First-principles data

Q: What does r2SCAN meta-GGA give for GaMg₂Ca (space group P4/nmm, #129)?
A: The density of states at the Fermi level is 0.40 per eV per atom.